DFT-r2SCAN predicts that ScNb2B4(010) (Immm) (8.4 Å thick film) has a work function of 4.25 eV.
BEEF-vdW gives Pd5Zn4Al(110) (P4/mmm) (6.6 Å thick film) a work function of 4.87 eV.
r2SCAN+SOC predicts that VMo2C2(11-20) (R-3m) (7.4 Å thick film) has a work function of 4.06 eV.
r2SCAN+SOC predicts that ZrPd2Cu(100) (Pmmn) (4.6 Å thick film) has a work function of 4.52 eV.
DFT-HSE06 gives Ti3FeRh2(101) (P4/mmm) (8.4 Å thick film) a work function of 3.49 eV.
DFT-PBEsol predicts that Mo2Zn(10-10) (P-3m1) (15.3 Å thick film) has a work function of 4.03 eV.
DFT-PBEsol predicts that a film, in (100) orientation, of V2Al3 (~9 Å slab cut parallel to {310} of the cubic parent structure, with Ga occupying the outermost Al sites) has a work function of 3.97 eV.
DFT (LDA) gives Mg3PdAl3Ge2(10-10) (P-62m) (11.7 Å thick film) a work function of 4.05 eV.
DFT-PBEsol gives VCo3(0001) (P63/mmc) (6.0 Å thick film) (remark: doubtful) a work function of 5.13 eV.
DFT-r2SCAN gives a freestanding sheet of VPtSe3Te (remark: doubtful) a work function of 5.28 eV.
DFT-HSE06 gives a film, in (100) orientation, of Rh6CoPt2 (~11 Å thick, indexed on the ordered crystal's axes, outermost Rh replaced by Ru) (remark: doubtful) a work function of 4.34 eV.
SOGGA predicts that a film, in (110) orientation, of MnCoPtGa (ca. 8 Å thick, outermost cobalt exchanged for iron) has a work function of 4.75 eV.
r2SCAN+SOC gives VIr2Zn(110) (P4/mmm) (7.9 Å thick film) a work function of 5.00 eV.
HISS predicts that a film, in (110) orientation, of YPtPdIn (~12 Å thick) has a work function of 3.62 eV.
DFT-r2SCAN gives TaMoN2(11-20) (P-6m2) (4.3 Å thick film) a work function of 3.78 eV.
HISS predicts that TaCrN(10-10) (P31m) (17.5 Å thick film) (remark: doubtful: this k-mesh is coarse for a metal) has a work function of 4.12 eV.